Calculated properties

| Compound | Space group | System | Functional | Remark | Result |
|---|---|---|---|---|---|
| CdIn2HfO4 | P-3m1 | - | LDA (VWN) | doubtful | DOS at E_F 0.228 states/eV per atom |
| ordered GaTe0.5S0.5 | R-3m | - | PBE | - | DOS at E_F 0.423 states/eV per atom; mean Fermi velocity ⟨v_F⟩ 9.544 10⁵ m/s |
| VSSe | P3m1 | - | r2SCAN | doubtful | DOS at E_F 0.321 states/eV per atom; maximum atom-resolved spin moment 1.029 Bohr magnetons |
| TiPTe3 | - | sheet | PBEsol | doubtful | DOS at E_F 0.404 states/eV per atom; DOS spin polarization near E_F 37.04 %; maximum atom-resolved spin moment 0.795 Bohr magnetons |
| ZrPbS | P4/nmm | P = 1 GPa | r2SCAN | doubtful | DOS at E_F 0.304 states/eV per atom |
| CoCuAl | P3m1 | - | PBE | - | DOS at E_F 0.817 states/eV per atom; mean Fermi velocity ⟨v_F⟩ 2.517 10⁵ m/s; DOS spin polarization near E_F -50.13 %; maximum atom-resolved spin moment 1.137 Bohr magnetons |
| CrFeZnAl | P4mm | - | PBE | - | DOS at E_F 0.580 states/eV per atom; mean Fermi velocity ⟨v_F⟩ 2.386 10⁵ m/s; DOS spin polarization near E_F -49.58 %; maximum atom-resolved spin moment 2.712 Bohr magnetons |
| Mg3Au | P6_3/mmc | - | PW91 | doubtful: the k-mesh, or the interpolation on it, may be too coarse | DOS at E_F 0.265 states/eV per atom |
| CoPd3Si4 | Pm | (001) biaxial strain, ε_∥ = +2.4%, ε_⊥ = 0 | PBEsol | - | DOS at E_F 0.282 states/eV per atom; strain energy per atom 18.56 meV/atom; mean biaxial stress (tension positive) 8.518 GPa |
| A15 Mo3Al | Pm-3n | - | LDA | - | DOS at E_F 0.435 states/eV per atom |
| MoReTe4 | P-6m2 | P = 2 GPa | rVV10 | - | DOS at E_F 0.648 states/eV per atom; DOS spin polarization near E_F 32.47 %; maximum atom-resolved spin moment 0.446 Bohr magnetons |
| δ′-NbN | P6_3/mmc | -3% isotropic strain within the (11-20) plane | PBEsol | - | DOS at E_F 0.207 states/eV per atom; mean Fermi velocity ⟨v_F⟩ 5.265 10⁵ m/s; strain energy per atom 43.20 meV/atom; mean biaxial stress (tension positive) -22.56 GPa |
| Mn3Pt | P6_3/mmc | - | revPBE | - | DOS at E_F 0.469 states/eV per atom |
| LiAg3 | P63/mmc | +3% biaxial strain in the (0001) plane, other dimensions held | PBEsol | - | DOS at E_F 0.315 states/eV per atom; strain energy per atom 14.78 meV/atom; mean biaxial stress (tension positive) 4.819 GPa |
| FeIr3Sn4 | R3 | +1.6% isotropic strain within the (0001) plane | RPBE | not the ground state | DOS at E_F 0.607 states/eV per atom; DOS spin polarization near E_F -55.44 %; maximum atom-resolved spin moment 1.930 Bohr magnetons |
| Ti2Fe4SnC | P4/mmm | at 10 GPa | LDA | - | DOS at E_F 0.219 states/eV per atom |
| SnReO5 | I4mm | P = 1.5 GPa | LDA | - | DOS at E_F 0.358 states/eV per atom |
| NbMoS4 | P-6m2 | +3% isotropic strain within the (0001) plane | GFN1-xTB (tight binding) | - | DOS at E_F 1.095 states/eV per atom; strain energy per atom 15.63 meV/atom; mean biaxial stress (tension positive) 4.551 GPa |
| PbGe | F-43m | P = 4 GPa | LDA | - | DOS at E_F 0.129 states/eV per atom |
| NbMoSe3S | P3m1 | +1.5% isotropic strain within the (0001) plane | LDA | - | DOS at E_F 0.517 states/eV per atom |
| TaSnSe4 | P2/m | +4.5% uniaxial strain along [001], other dimensions held | r2SCAN | - | DOS at E_F 0.468 states/eV per atom |
| MoP | P63/mmc | - | LDA (VWN) | doubtful | DOS at E_F 0.461 states/eV per atom |
| Ta4C3N | Fmm2 | sheared by +3.38% between the [100] and [010] axes | PBE | - | DOS at E_F 0.610 states/eV per atom; τ 3.972 GPa |
| Ru2O3 | C2/c | - | revPBE | - | DOS at E_F 0.269 states/eV per atom |